| Formula | Symmetry | Functional | Result |
|---|---|---|---|
| Ca1 Ir3 Ti2 | P4/mmm | DFT-r2SCAN | lattice parameter along the a axis 3.057 Å; c lattice constant 10.62 Å; density 11.92 g/cm³; avg. NN distance r_NN 2.678 Å; average distance from Ca to its 12 nearest neighbors 3.097 Å |
| Mg2 Se1 Te1 | R-3m | DFT-PBEsol | bulk modulus B 57 GPa |